* reaction Ru(EtCp)(dmpd)* + O* → Ru(cyclo[C(CHCH3)CHCHCHCH])(dmpd)* + OH* on Ru(0001), dmpd: 2,4-dimethylpentadienyl: harmonic transition-state theory on optB88-vdW//rev-vdW-DF2 (remark: the same calculation in rev-vdW-DF2 missed its lab check on barriers; no saddle, and the path may rise further) log10 of the backward rate constant in s⁻¹ (300 °C, per site at unit coverages) -14.4
* OH-terminated amorphous SiO2 (4.1 OH nm⁻²), reaction O-H* + MoO2Cl2 → O-MoO2Cl* + HCl at a full inhibitor layer of hexamethyldisilazane (bound by SiMe3(NHSiMe3) + H* → SiC3H9* + SiC3H11N; 2.8 per nm²), A = 1.45 nm², P = 10 Pa: transition-state theory on HSE06-D3(BJ)//r2SCAN+rVV10 (remark: not checked against measurements; one patch of a glass that a learned potential made; the slab has a lower form; with estimated vibrations) Arrhenius activation energy of the reaction from the adsorbed state (400 °C) 1.11 eV, log10 of the rate constant of the reaction from the adsorbed state in s⁻¹ (400 °C) 3.1, log10 of the reverse rate constant in s⁻¹ (400 °C) 7.6, log10 of the reaction probability per collision (400 °C) -10.3
* isolated neutral B–Na diatomic system, lowest electronic state found, relative to the separated-atom limit: scalar-relativistic Hartree-Fock (remark: not checked against measurements) interaction energy (0.6 Å apart) 102.6 eV, interaction energy (0.7 Å apart) 61.35 eV, interaction energy (0.8 Å apart) 38.53 eV, interaction energy (0.9 Å apart) 25.57 eV, interaction energy (1 Å apart) 17.87 eV, interaction energy (1.1 Å apart) 13.01 eV
* reaction of gaseous Ta(CH3)3Cl2 with 9/4 SiH3CH3(g) to give solid TaSi2, 1/4 SiCl2(g), 21/4 CH4(g) and 3/2 HCl(g): r2SCAN+rVV10//rev-vdW-DF2 (remark: this method missed its lab check, putting depositions too far uphill) electronic reaction energy -3.15 eV, reaction free energy with each gas at 1 bar (200 °C) -4.63 eV, reaction free energy with each gas at 1 bar (300 °C) -4.99 eV, reaction free energy with each gas at 1 bar (400 °C) -5.34 eV